First-principles data

wurtzite Al0.83Sc0.17N with In on 12.5% of the cation sites, stress-free, one quasi-random Al34Sc8In6N48 cell, uniform polarization reversal through the layered hexagonal structure by r2SCAN+rVV10 → volume per cation site at the transition state 21.88 Å³, axial ratio c/a at the transition state 1.281, calculated Eg (at the transition state) 2.6 eV
C2H6 adsorbed on Ru(0001)-(2×2)-O with 0.25 ML O in hcp hollows, coverage 0.99 per nm², intact by r2SCAN+rVV10 (remark: not checked against measurements) → E_slab+ads − E_slab − E_ads,free -0.53 eV
adsorbed Mo(CH2CHCH2)(CO) on Mo(110) by rev-vdW-DF2 → q_ads (Bader) -1.54 e, ΔWF on adsorption, 1.12 nm² per adsorbate -0.42 eV, highest unscaled harmonic adsorbate frequency ω_max 3046 cm^-1
orthorhombic (Pca2_1) Hf0.5Zr0.5O2(001) ferroelectric capacitor with W(110) electrodes at zero bias, 8 cation planes thick, ordered alloy, bcc W strained to fit the film, abrupt single-domain model, polarization counted from cubic fluorite, with Nb in place of all the outermost cations and 1/2 O added for each outermost cation at its top interface, at the top electrode by PBEsol on r2SCAN+rVV10 geometries (remark: the same calculation in r2SCAN+rVV10 missed its lab check; includes any change in the interface's bonding) → change in the interfacial barrier EC − EF on ferroelectric switching (P away from minus toward the electrode) 0.19 eV
tetragonal BaTiO3 (P4mm, #99), titanium-site ruthenium (RuTi) by HSE06 (remark: the perfect host is probably unstable at 0 K) → r_min(Ru–O), charge state q = +4 1.82 Å, Ru displacement from the ideal lattice site, charge state +4 0.15 Å, r_min(Ru–O), charge state q = +3 1.82 Å, Ru displacement from the ideal lattice site, charge state +3 0.16 Å, r_min(Ru–O), charge state q = +2 1.86 Å, Ru displacement from the ideal lattice site, charge state +2 0.12 Å
a-InGaZnO4 at a low density of 5.24 g/cm³, O atom (bonded to 2 In and 2 Zn; 2.89 Å from the defect) at interstitial H (charge -1; as H on metal; nearest metals Zn at 1.8 Å, In at 1.9 Å, Zn at 2.7 Å, Ga at 2.7 Å and In at 2.8 Å) by r2SCAN (remark: such values missed their lab check; a learned potential made the glass; usually not the lowest form at this charge; includes a lasting rearrangement of the glass) → ¹⁷O C_Q 2.25 MHz, electric field gradient asymmetry parameter 0.51
reaction Ru(cyclo[CCHCHCHCH])(Cp)* → Ru(Cp)* + cyclo[CCHCHCHCH]* on Ru/Si-terminated CsCl-type RuSi(110) by r2SCAN+rVV10//rev-vdW-DF2 (remark: the same calculation in rev-vdW-DF2 missed its lab check; the saddle has no imaginary mode on a rigid slab; the barrier may be too low, as DFT didn't follow the whole path) → Ea from the adsorbed reactant 1.12 eV
4-atom Mo cluster on a single sheet of h-BN, lowest heaped or upright form by r2SCAN+rVV10 → shortest intracluster Mo–Mo distance 2.09 Å, nearest-neighbour distance to surface N 2.30 Å, sum of the Bader charges of the cluster atoms 0.66 e, Hirshfeld net spin population N↑ − N↓ of the cluster 0.1 Bohr magnetons, adhesion energy from a single-point free-cluster reference at the supported geometry (positive if bound) 1.80 eV
tetragonal perovskite PbTiO3, lead-site copper (CuPb) by HSE06 (remark: less sure for a partly filled d or f shell; the host's gap is unsure; this method missed its lab check) → (+1/0) level relative to the valence band maximum 0.30 eV, (+1/0) level's depth below the conduction band minimum 2.84 eV, (0/-1) level relative to the valence band maximum 2.31 eV, (0/-1) level's depth below the conduction band minimum 0.83 eV
La3Pd4 (R-3), r2SCAN structure by HSE06 + Boltzmann transport with a constant relaxation time (remark: the same calculation in r2SCAN missed its lab check on Hall coefficients for a constant mean free path; the mean Hall coefficient's sign depends on the scattering that is assumed; so anisotropic that a polycrystal's value can lie far from the mean) → ordinary Hall coefficient R0 at 295 K in a weak field parallel to a (negative for electron-like carriers) 0.528 ×10⁻¹⁰ m³/C, low-field ordinary RH (295 K, H ∥ c) 7.66 ×10⁻¹⁰ m³/C, ordinary Hall coefficient R0 in the weak-field limit at 295 K, averaged over directions (negative for electron-like carriers) 2.91 ×10⁻¹⁰ m³/C
near-interface C dangling bond with three Si back-bonds at SiO2 on both polar faces of 4H-SiC, in model 3, 1.0 Å into the 4H-SiC from interface 2, the C face, (000-1), of 4H-SiC against SiO2, Fermi level at the VBM of 4H-SiC, against H2 molecules by HISS (remark: one site in one model; not checked against measurements) → E^f (q = +1), H-passivated site as reference 2.34 eV, E^f (q = 0), H-passivated site as reference 2.26 eV, E^f (q = -1), H-passivated site as reference 4.58 eV
a-Al2O3 (7.2 OH/nm²), F atom (bonded to Mo; accepting an H bond from O; F-Mo 1.89 Å; one of 4 alike) of intact adsorbed MoF6, coverage 0.90 per nm² by PBEsol ΔSCF on r2SCAN+rVV10 geometries (remark: its lab check passed, but had no case like this; one small patch, and a learned potential made the glass; the surface is metastable, as it has a lower form; includes a rearrangement of the slab; at best metastable, as a reacted form is lower; a bond of the surface opens) → F 1s XPS peak position on a binding-energy scale zeroed at the adsorbate-free surface's vacuum level and calibrated with one measured line 690.04 eV
slab model of the orthorhombic Pca21 HfO2 (011) surface (free-standing, 8 cation layers), polar axis c, bare, faces named by its polarization as cut by r2SCAN+rVV10 (remark: not checked against measurements; the film left that phase as it relaxed, and what it became depends on the search) → cation layer 1 effective coordination number (layers numbered from the +P face) 5.6, cation layer 2 effective coordination number (layers numbered from the +P face) 6.5, cation layer 3 effective coordination number (layers numbered from the +P face) 6.3, cation layer 4 effective coordination number (layers numbered from the +P face) 6.4, cation layer 5 effective coordination number (layers numbered from the +P face) 6.4, cation layer 6 effective coordination number (layers numbered from the +P face) 6.3
elementary step CH3CH2C* + * → CH3CHC* + H* on Ir(111) by r2SCAN+rVV10//rev-vdW-DF2 (remark: not checked against measurements) → reaction energy with each species adsorbed separately -0.05 eV
F–V pair (neutral atoms, isolated), lowest electronic state found, relative to the separate atoms by scalar-relativistic PBE0 (remark: not checked against measurements) → interatomic potential at 0.4 Å 897.1 eV, interatomic potential at 0.45 Å 649.3 eV, interatomic potential at 0.5 Å 466.5 eV, interatomic potential at 0.6 Å 243.9 eV, interatomic potential at 0.7 Å 133.9 eV, interatomic potential at 0.8 Å 77.44 eV
indium gallium oxide (amorphous, 3 In per 1 Ga), O atom (bonded to 2 In and 1 Ga; 1.50 Å from the defect) at interstitial H (charge +1; as a hydroxyl; nearest metals Ga at 2.4 Å, In at 2.5 Å, Ga at 2.5 Å, In at 2.5 Å and In at 2.6 Å) by r2SCAN (remark: not checked against measurements; a learned potential made the glass; the structure isn't a minimum in HSE06; without the cell's charged background, about 0.2 eV higher per unit of positive charge; with the core hole its sign may differ) → O 1s binding energy shift in the initial-state approximation, relative to the O mean in the pristine film 0.11 eV, initial-state O 1s core-level binding energy shift relative to the same atom in the defect-free structure 0.35 eV